Computed values

Q: What does PBEsol on HSE06 geometries give for a pair made of substitutional La on the Zr site and substitutional W on the Hf site in HfZrO4 [#7] (polar orthorhombic phase, Hf and Zr in alternate (001) planes, charge -3, spin 1, about C1 symmetry, nucleus: W with 6 O at 2.07 to 2.29 Å and 1 Zr at 2.85 Å, part of the defect and with the most spin) (remark: transition-metal guests' couplings missed their lab check; the orbital term is left out, and may be large; the isotropic part lacks core polarization)?
A: The axial ¹⁸³W hyperfine coupling b (A∥ = a + 2b) is -3.49 MHz.

Q: What does DD-PBE0 on HSE06 geometries give for substitutional W on the Al site in AlN (charge -1, spin 2, about Cs symmetry, nucleus: W with 4 N at 2.03 to 2.17 Å, part of the defect and with the most spin) (remark: transition-metal guests' couplings missed their lab check; sensitive to the k-mesh; the orbital term is left out, and may be large; the isotropic part lacks core polarization)?
A: The axial ¹⁸³W hyperfine coupling b (A∥ = a + 2b) is -10.8 MHz.

Task: estimate the r2SCAN on HSE06 geometries result for interstitial W in GaAs (charge +3, spin 3/2, about Td symmetry, nucleus: W with 4 Ga at 2.69 to 2.70 Å and 6 As at 2.80 to 2.81 Å, part of the defect and with the most spin) (remark: transition-metal guests' couplings missed their lab check; the orbital term is left out, and may be large; the isotropic part lacks core polarization; in a test radical the isotropic part was over 25% off the all-electron value).
Answer: axial ¹⁸³W hyperfine coupling b (A∥ = a + 2b) 0.00 MHz

Task: estimate the r2SCAN on HSE06 geometries result for substitutional W in cubic diamond (C) (charge 0, spin 1, about Td symmetry, nucleus: W with 12 C at 1.86 to 2.59 Å, part of the defect and with the most spin) (remark: transition-metal guests' couplings missed their lab check; the orbital term is left out, and may be large; the isotropic part lacks core polarization; in a test radical the isotropic part was over 25% off the all-electron value).
Answer: axial ¹⁸³W hyperfine coupling b (A∥ = a + 2b) 0.00 MHz